Calculated properties

[r2SCAN] TlClO3 (No. 160): highest infrared-active longitudinal optical mode frequency = 994 1/cm
[r2SCAN] Ru3Nb2Ge2 (No. 160): highest infrared-active longitudinal optical mode frequency = 307 1/cm
[r2SCAN+U and HSE06] CrMnCa2O6 (No. 2): highest infrared-active longitudinal optical mode frequency = 804 1/cm
[r2SCAN] Ag6SrO4 (No. 52): highest infrared-active longitudinal optical mode frequency = 531 1/cm
[r2SCAN and HSE06] AlInMnS4 (No. 82): highest infrared-active longitudinal optical mode frequency = 464 1/cm
[r2SCAN] Sc2YN3 (No. 164): highest infrared-active longitudinal optical mode frequency = 625 1/cm
[r2SCAN] Cu2BaF8 (No. 5): highest infrared-active longitudinal optical mode frequency = 686 1/cm
[r2SCAN] CuYCaSe2S (No. 63): highest infrared-active longitudinal optical mode frequency = 289 1/cm
[r2SCAN] mullite-type Al4Bi2O9: highest infrared-active longitudinal optical mode frequency = 948 1/cm
[r2SCAN] LaInAs2O8 (No. 82): highest infrared-active longitudinal optical mode frequency = 868 1/cm
[r2SCAN] Y2O2Se (No. 164): highest infrared-active longitudinal optical mode frequency = 571 1/cm
[r2SCAN] BaTe2O6 (No. 63): highest infrared-active longitudinal optical mode frequency = 800 1/cm